PdCu4Zn (C2/m, #12) by r²SCAN → plasma frequency ω_p 6.95 eV, root mean square (RMS) electron velocity on the Fermi surface 9.48 ×10⁵ m/s, ρ_0λ product 9.98 ×10⁻¹⁶ Ω m², min. plasma freq. 5.81 eV, highest plasma frequency ω_p in any direction 8.08 eV, product of bulk resistivity and mean free path (ρ_0λ) along the optimal axis 7.68 ×10⁻¹⁶ Ω m²
Ca2CoC4 (Ibam, #72) by r²SCAN → plasma frequency ω_p 0.87 eV, root mean square (RMS) electron velocity on the Fermi surface 2.06 ×10⁵ m/s, ρ_0λ product 143 ×10⁻¹⁶ Ω m², min. plasma freq. 0.39 eV, highest plasma frequency ω_p in any direction 1.37 eV, product of bulk resistivity and mean free path (ρ_0λ) along the optimal axis 60.3 ×10⁻¹⁶ Ω m²
Ba2Mg4AlGe3 (P-4m2, #115) by r²SCAN → plasma frequency ω_p 3.52 eV, root mean square (RMS) electron velocity on the Fermi surface 5.99 ×10⁵ m/s, ρ_0λ product 29.5 ×10⁻¹⁶ Ω m², min. plasma freq. 0.85 eV, highest plasma frequency ω_p in any direction 4.27 eV, product of bulk resistivity and mean free path (ρ_0λ) along the optimal axis 20.7 ×10⁻¹⁶ Ω m²
Sr2Au2Ge3 (Cmcm, #63) by r²SCAN → plasma frequency ω_p 3.44 eV, root mean square (RMS) electron velocity on the Fermi surface 6.16 ×10⁵ m/s, ρ_0λ product 26.8 ×10⁻¹⁶ Ω m², min. plasma freq. 2.64 eV, highest plasma frequency ω_p in any direction 4.40 eV, product of bulk resistivity and mean free path (ρ_0λ) along the optimal axis 16.5 ×10⁻¹⁶ Ω m²
Pd2CuZn (P4/mmm, #123) by r²SCAN → plasma frequency ω_p 5.42 eV, root mean square (RMS) electron velocity on the Fermi surface 9.53 ×10⁵ m/s, ρ_0λ product 16.3 ×10⁻¹⁶ Ω m², min. plasma freq. 5.36 eV, highest plasma frequency ω_p in any direction 5.53 eV, product of bulk resistivity and mean free path (ρ_0λ) along the optimal axis 15.5 ×10⁻¹⁶ Ω m²
Rb2HgPtBr6 (Fm-3m) by r2SCAN+rVV10 → plasma frequency ω_p 1.03 eV, root mean square (RMS) electron velocity on the Fermi surface 4.75 ×10⁵ m/s, ρ_0λ product 277 ×10⁻¹⁶ Ω m²
SrPt2O4 (P-1, #2) by r²SCAN → plasma frequency ω_p 2.50 eV, root mean square (RMS) electron velocity on the Fermi surface 4.38 ×10⁵ m/s, ρ_0λ product 53.5 ×10⁻¹⁶ Ω m², min. plasma freq. 0.41 eV, highest plasma frequency ω_p in any direction 4.29 eV, product of bulk resistivity and mean free path (ρ_0λ) along the optimal axis 20.5 ×10⁻¹⁶ Ω m²
Nb6FeIn (Pm-3, #200) by r²SCAN → plasma frequency ω_p 2.82 eV, root mean square (RMS) electron velocity on the Fermi surface 2.56 ×10⁵ m/s, ρ_0λ product 18.0 ×10⁻¹⁶ Ω m²
MoPt4Cu (C2/m) by r²SCAN → plasma frequency ω_p 5.16 eV, root mean square (RMS) electron velocity on the Fermi surface 4.83 ×10⁵ m/s, ρ_0λ product 9.66 ×10⁻¹⁶ Ω m², min. plasma freq. 3.74 eV, highest plasma frequency ω_p in any direction 6.97 eV, product of bulk resistivity and mean free path (ρ_0λ) along the optimal axis 5.76 ×10⁻¹⁶ Ω m²
Yb5Ge3 (P63/mcm) by r²SCAN → plasma frequency ω_p 0.80 eV, root mean square (RMS) electron velocity on the Fermi surface 0.43 ×10⁵ m/s, ρ_0λ product 62.9 ×10⁻¹⁶ Ω m², min. plasma freq. 0.63 eV, highest plasma frequency ω_p in any direction 1.07 eV, product of bulk resistivity and mean free path (ρ_0λ) along the optimal axis 46.7 ×10⁻¹⁶ Ω m²
La3Ir2Ga3 (C2/m) by r²SCAN → plasma frequency ω_p 3.08 eV, root mean square (RMS) electron velocity on the Fermi surface 4.68 ×10⁵ m/s, ρ_0λ product 25.4 ×10⁻¹⁶ Ω m², min. plasma freq. 2.74 eV, highest plasma frequency ω_p in any direction 3.55 eV, product of bulk resistivity and mean free path (ρ_0λ) along the optimal axis 19.3 ×10⁻¹⁶ Ω m²
La2PdAu3Ge4 (P4mm) by r²SCAN → plasma frequency ω_p 4.37 eV, root mean square (RMS) electron velocity on the Fermi surface 6.14 ×10⁵ m/s, ρ_0λ product 17.2 ×10⁻¹⁶ Ω m², min. plasma freq. 3.17 eV, highest plasma frequency ω_p in any direction 4.86 eV, product of bulk resistivity and mean free path (ρ_0λ) along the optimal axis 14.2 ×10⁻¹⁶ Ω m²
Ba4Cu11Te8S2 (Pm, #6) by r²SCAN → plasma frequency ω_p 1.22 eV, root mean square (RMS) electron velocity on the Fermi surface 2.53 ×10⁵ m/s, ρ_0λ product 90.4 ×10⁻¹⁶ Ω m², min. plasma freq. 0.49 eV, highest plasma frequency ω_p in any direction 1.93 eV, product of bulk resistivity and mean free path (ρ_0λ) along the optimal axis 37.6 ×10⁻¹⁶ Ω m²
Cu2GeTe3 (Imm2) by r2SCAN+rVV10 → plasma frequency ω_p 1.49 eV, root mean square (RMS) electron velocity on the Fermi surface 3.74 ×10⁵ m/s, ρ_0λ product 92.2 ×10⁻¹⁶ Ω m², min. plasma freq. 1.17 eV, highest plasma frequency ω_p in any direction 1.84 eV, product of bulk resistivity and mean free path (ρ_0λ) along the optimal axis 66.9 ×10⁻¹⁶ Ω m²
CoPd9Pt2 (P4/mmm, #123) by r²SCAN → plasma frequency ω_p 5.19 eV, root mean square (RMS) electron velocity on the Fermi surface 3.78 ×10⁵ m/s, ρ_0λ product 9.14 ×10⁻¹⁶ Ω m², min. plasma freq. 4.63 eV, highest plasma frequency ω_p in any direction 5.45 eV, product of bulk resistivity and mean free path (ρ_0λ) along the optimal axis 8.20 ×10⁻¹⁶ Ω m²
Ca2CuGe (P21/m, #11) by r²SCAN → plasma frequency ω_p 2.44 eV, root mean square (RMS) electron velocity on the Fermi surface 3.40 ×10⁵ m/s, ρ_0λ product 30.9 ×10⁻¹⁶ Ω m², min. plasma freq. 1.55 eV, highest plasma frequency ω_p in any direction 3.22 eV, product of bulk resistivity and mean free path (ρ_0λ) along the optimal axis 19.2 ×10⁻¹⁶ Ω m²
Ta2Ru5SiB2 (P4/mbm, #127) by r²SCAN → plasma frequency ω_p 3.26 eV, root mean square (RMS) electron velocity on the Fermi surface 4.12 ×10⁵ m/s, ρ_0λ product 21.1 ×10⁻¹⁶ Ω m², min. plasma freq. 1.74 eV, highest plasma frequency ω_p in any direction 5.08 eV, product of bulk resistivity and mean free path (ρ_0λ) along the optimal axis 9.40 ×10⁻¹⁶ Ω m²
Y2PdAl (P4/mmm) by r²SCAN → plasma frequency ω_p 4.23 eV, root mean square (RMS) electron velocity on the Fermi surface 5.51 ×10⁵ m/s, ρ_0λ product 16.0 ×10⁻¹⁶ Ω m², min. plasma freq. 4.12 eV, highest plasma frequency ω_p in any direction 4.45 eV, product of bulk resistivity and mean free path (ρ_0λ) along the optimal axis 14.5 ×10⁻¹⁶ Ω m²
La2NiAu (Pmc21, #26) by r²SCAN → plasma frequency ω_p 2.97 eV, root mean square (RMS) electron velocity on the Fermi surface 3.05 ×10⁵ m/s, ρ_0λ product 18.7 ×10⁻¹⁶ Ω m², min. plasma freq. 2.77 eV, highest plasma frequency ω_p in any direction 3.11 eV, product of bulk resistivity and mean free path (ρ_0λ) along the optimal axis 18.1 ×10⁻¹⁶ Ω m²
LaMgRu (Cmce, #64) by r²SCAN → plasma frequency ω_p 2.02 eV, root mean square (RMS) electron velocity on the Fermi surface 2.36 ×10⁵ m/s, ρ_0λ product 30.7 ×10⁻¹⁶ Ω m², min. plasma freq. 1.77 eV, highest plasma frequency ω_p in any direction 2.35 eV, product of bulk resistivity and mean free path (ρ_0λ) along the optimal axis 22.7 ×10⁻¹⁶ Ω m²
CrRu4Al3 (I4/mmm, #139) by r²SCAN → plasma frequency ω_p 3.67 eV, root mean square (RMS) electron velocity on the Fermi surface 3.89 ×10⁵ m/s, ρ_0λ product 16.0 ×10⁻¹⁶ Ω m², min. plasma freq. 2.76 eV, highest plasma frequency ω_p in any direction 4.04 eV, product of bulk resistivity and mean free path (ρ_0λ) along the optimal axis 14.0 ×10⁻¹⁶ Ω m²
Y4In (C2/m, #12) by r²SCAN → plasma frequency ω_p 1.77 eV, root mean square (RMS) electron velocity on the Fermi surface 2.20 ×10⁵ m/s, ρ_0λ product 37.4 ×10⁻¹⁶ Ω m², min. plasma freq. 1.48 eV, highest plasma frequency ω_p in any direction 1.94 eV, product of bulk resistivity and mean free path (ρ_0λ) along the optimal axis 31.2 ×10⁻¹⁶ Ω m²
ScNi5Zn7 (Imm2, #44) by r²SCAN → plasma frequency ω_p 4.49 eV, root mean square (RMS) electron velocity on the Fermi surface 4.77 ×10⁵ m/s, ρ_0λ product 12.6 ×10⁻¹⁶ Ω m², min. plasma freq. 3.23 eV, highest plasma frequency ω_p in any direction 5.81 eV, product of bulk resistivity and mean free path (ρ_0λ) along the optimal axis 8.23 ×10⁻¹⁶ Ω m²
ScAu3Al2 (P63/mmc, #194) by r²SCAN → plasma frequency ω_p 4.58 eV, root mean square (RMS) electron velocity on the Fermi surface 7.35 ×10⁵ m/s, ρ_0λ product 17.5 ×10⁻¹⁶ Ω m², min. plasma freq. 2.28 eV, highest plasma frequency ω_p in any direction 5.37 eV, product of bulk resistivity and mean free path (ρ_0λ) along the optimal axis 12.7 ×10⁻¹⁶ Ω m²